First-principles data

| Compound | Space group | System | Theory | Remark | E_f [eV atom⁻¹] | experiment |
|---|---|---|---|---|---|---|
| MoNiCuIr | Pmmm, no. 47 | - | r2SCAN | doubtful: it includes the strain energy of another functional's geometry | 0.1 | - |
| In4Sb3P | P-43m, no. 215 | - | LDA | - | -0.1 | - |
| TaCo3 | I4/mmm, no. 139 | - | PW91 | doubtful: it includes the strain energy of another functional's geometry | -0.2 | - |
| In2Al2SbAsP2 | Pmm2, no. 25 | 1:1 superlattice | PET-OMat-S (machine-learned potential) | - | -0.3 | - |
| NiPdAgSn | P4/nmm, no. 129 | 1:1 superlattice | PBE | doubtful: it includes the strain energy of another functional's geometry | -0.2 | - |
| FeW | P4/mmm | 3 + 3 superlattice | RPBE | doubtful: it includes the strain energy of another functional's geometry | 0.1 | - |
| TaMo2 | Fmmm, no. 69 | - | PBE | doubtful: it includes the strain energy of another functional's geometry | -0.1 | - |
| Ta2Nb2C2TeS | Pmm2 | 3 + 3 superlattice | PBE | - | -0.3 | - |
| zinc(II) oxide (ZnO) | P4/nmm, no. 129 | - | LDA | doubtful: it includes the strain energy of another functional's geometry | -1.2 | ZnO (P63mc): formation enthalpy = -348.28 kJ/mol (298.15 K) |
| Ru2NiPtGeSi3 | Pm | 1 + 1 superlattice | PBE | - | -0.5 | - |
| In3GaTeSeS2 | P3m1, no. 156 | 1:1 superlattice | PBE+D3(BJ) | - | -0.5 | - |
| Ti2CuRuNi2Al2 | P4mm, no. 99 | 2:2 superlattice | PET-OMat-S (machine-learned potential) | - | -0.5 | - |
| Ga2AlInAs2Sb2 | Pm, no. 6 | 2:2 superlattice | PET-OMAD-S (machine-learned potential) | - | -0.2 | - |
| SiGeTeS3 | P1 | 1 + 1 superlattice | PBE | - | -0.3 | - |
| Sn2SeS3 | C2, no. 5 | - | PET-OMat-S+D3(BJ) (machine-learned potential) | doubtful: it relaxed to a cell whose proportions differ from the given one's by over 8% | -0.4 | - |
| V6NiSi | P-4m2 | 2 + 2 superlattice | MACE-MPA-0 (machine-learned potential) | - | -0.3 | - |
| Sr2Ca2As2O | I4/mmm, no. 139 | 1:1 superlattice | r2SCAN | - | -1.8 | - |
| InAlO3 | P63/mmc, no. 194 | - | AM05 | doubtful: it includes the strain energy of another functional's geometry | -2.2 | - |
| HfTaNb2C4 | P-6m2, no. 187 | 2:2 superlattice | MACE-MPA-0 (machine-learned potential) | - | -0.5 | - |
| WFe2Al | Fm-3m | - | PBEsol | - | -0.2 | - |
| TaNbC | P3m1, no. 156 | - | PBE | - | -0.6 | - |
| SnGe3S2Se2 | Pm | - | r2SCAN+rVV10 | doubtful: it includes the strain energy of another functional's geometry | -0.3 | - |
| Pt2GeSi | Pmn21, no. 31 | - | PET-OMAD-S (machine-learned potential) | - | -0.6 | - |
| YIrAl | Imma | - | rev-vdW-DF2 | doubtful: it includes the strain energy of another functional's geometry | -0.9 | - |
| cubic LaAlO3 | Pm-3m | - | PBE | - | -3.3 | La2Al2O6 (R-3c): formation enthalpy = -3588 kJ/mol (298 K) |
| Al3Ga3P2As2Sb2 | Pc, no. 7 | 2:2 superlattice | PET-MAD-S 1.6 (machine-learned potential) | - | -0.4 | - |
| CoPtNi | P3m1, no. 156 | - | PW91 | doubtful: it includes the strain energy of another functional's geometry | 0.0 | - |
| Hg2SSe | P-4m2, no. 115 | - | PET-MAD-S 1.6 (machine-learned potential) | - | -0.2 | - |
| MoWB4 | P-6m2, no. 187 | 2:2 superlattice | PW91 | doubtful: it includes the strain energy of another functional's geometry | -0.4 | - |
| Al2PBr | Pmn21, no. 31 | - | SevenNet-0 (machine-learned potential) | - | -0.4 | - |
| LiAlPI | P63mc, no. 186 | - | PBEsol | - | -0.2 | - |
| GaInAsSb | R3m, no. 160 | - | PET-OMAD-S (machine-learned potential) | - | -0.2 | - |